With GW (G₀W₀@PBE), we obtain for Janus SnSSe (space group P3m1) (+2% biaxial strain in the (0001) plane) a calculated lowest direct bandgap of 1.240 eV.